Crystal  Space group  Case  Functional  Result
AgCuCdSiTe4  I-4  -  DFT-HSE06  theoretical largest eigenvalue gap in the neighborhood of the Fermi level 1.177 eV; theoretical gap between the highest occupied and lowest unoccupied levels 1.177 eV
orthorhombic Na5InO4(010) slab  No. 59  11.4 Å thick film  HISS  VBM depth below vacuum 4.91 eV
hexagonal CuAl5  No. 187  neutral copper-on-aluminum antisite defect (site 2 of 3), 24 atoms per supercell  DFT-PBEsol  DOS within ~0.4 eV of E_F 0.405 states/eV per atom
triclinic Pb6SbSnS8  No. 1  dopants on nearby sites  DFT-PBEsol  a 8.273 angstrom; unit-cell edge length b 8.299 angstrom; unit cell dimension c 11.75 angstrom; shortest Sb–Sb distance 4.051 angstrom